gas-phase reaction AgCl(py) → AgCl + pyridine, py: pyridine; r2SCAN-D4//PBE0-D3(BJ) (remark: not checked against measurements); bond dissociation enthalpy at 298 K 144.4 kJ/mol
aqueous reaction Si(OH)₃-NHSi(OH)₃ + HF₂⁻ (Si–N scission, SiN_x cluster model), 3 added explicit waters, c(etchant) = 1 mol/L, along the associative path; ωB97M-V/C-PCM//B3LYP-D4 (remark: this method missed its lab check; the change with temperature is unreliable; ωB97M-V's Si-N barriers are far below those from measured etch rates); log10 of the Eyring rate per bond in s⁻¹ (80 °C, 1 mol/L of etchant) 4.0
Se_i (within the layer) in free-standing single-layer InSe; r2SCAN+rVV10; most stable charge with Fermi level in mid gap 0.00 e
A-lanthana, ruthenium incorporated on the lanthanum sublattice; r2SCAN with HSE06 band edges (remark: less sure for a partly filled d or f shell; r2SCAN misplaces the host's 4f levels; an unsure finite-size correction; the carriers may be the host's own; a charge may not be stable; the host's gap may be too narrow); transition level above valence band (+5/+3) 0.60 eV; transition level below conduction band (+5/+3) 4.68 eV
rutile cell of 8 TiO₂ formula units with 1 Ti replaced with Zn and 1 O atom removed, most stable ordering identified (Cm), optimized at zero stress, undistorted rutile axes labeled so that a ≤ b; LDA (remark: the same calculation in r2SCAN+rVV10 missed its lab check; the cell is polar, so this may be a frozen ferroelectric's response; undoped rutile TiO2 comes out much too soft); soft-mode frequency along a 107 cm-1; soft-mode frequency along b 107 cm-1; soft-mode frequency along c 129 cm-1; soft-mode share of the ionic permittivity along a 0.18; soft-mode share of the ionic permittivity along b 0.18; soft-mode share of the ionic permittivity along c 0.22
shorted metal-ferroelectric-metal structure of Pca2_1 Hf₀.₅Zr₀.₅O₂(111) with Ru(0001) as top and bottom electrodes, 6 cation planes thick, ordered alloy, hcp Ru strained to fit the film, abrupt single-domain model, polarization counted from cubic fluorite, with La in place of all the outermost cations and 1/2 O removed for each outermost cation at its top interface; PBEsol on r2SCAN+rVV10 geometries (remark: not checked against measurements; such voltages were far off in lab checks, mostly with the wrong sign); built-in voltage (top electron barrier minus bottom, at zero displacement field) 0.47 V
polar o-Hf₀.₅Zr₀.₅O₂ with 6.25% of the cations replaced by Ga and 1.56% of the O sites left vacant as compensation, (001) film with εxx = εyy = -3% in the film plane, one Hf₁₅Zr₁₅Ga₂O₆₃ SQS supercell, homogeneous reversal via space group Pbcm, O atoms traversing the cation planes; HSE06 on r2SCAN+rVV10 geometries (remark: not checked against measurements); switching barrier 121.8 meV per formula unit
Pmn21-HfO₂ (polar orthorhombic) as a freestanding (110) slab 2 cation layers thick, indices defined for lattice constants 3.4, 5.1, 3.8 Å, nothing adsorbed; r2SCAN+rVV10 (remark: this method missed its lab check); change from the bulk in the spacing between cation layers 1 and 2 (counted from the surface, mean of both faces) -2.2 %
amorphous SiO2 with 4.1 OH per nm², reaction O-SiH2(NEt2)* → O-SiH2(NHEt)* + CH2=CH2 (alkene elimination; following O-H* + SiH2(NEt2)2 → O-SiH2(NEt2)* + HNEt2; the grafted Si is bonded to one O of the surface), 1.45 nm² cell; HSE06-D3(BJ)//r2SCAN+rVV10 (remark: not checked against measurements; one patch of a glass that a learned potential made); activation barrier 2.11 eV; reverse barrier (from the adsorbed products) 1.18 eV
amorphous ternary oxide containing indium and zinc in a mole ratio of 1 to 3, O atom (neighbours In at 2.05 Å (which has 4 O), Zn at 2.12 Å (4 O), Zn at 2.14 Å (5 O), Zn at 2.19 Å (5 O); 2.74 Å from the defect) at an O vacancy (charge 0; the missing O was bonded to 1 In and 3 Zn; nearest metals In at 1.7 Å, Zn at 1.8 Å, Zn at 1.9 Å, Zn at 2.3 Å and Zn at 3.4 Å); HSE06 on r2SCAN geometries (remark: such values missed their lab check; a learned potential made the glass; the sign means little, as η is near 1); quadrupole coupling C_Q of ¹⁷O -3.35 MHz; field-gradient asymmetry η 0.93
gaseous CoF(CO)2, name: dicarbonylfluorocobalt; r2SCAN-D4//ωB97X-D3(BJ) (remark: not checked against measurements; the double hybrid and the other functionals disagree); vertical electron affinity 1.55 eV
trigonal Ni₂Al₃ (space group P3̄m1), interstitial cobalt; PBEsol (remark: it's magnetic in only some functionals); local magnetic moment of the Co defect atom along the cell's 0.00 μB